Simulation summary

1. cubic BAs in F-43m: PBE calculated Eg 1.21 eV [observed: band gap 1.81 eV (cubic)]
2. trigonal TaSiC2 in P3m1, substitutional N on the C site (NC) (next to 4 Ta), 1 out of 16: PBEsol substitution energy -1.98 eV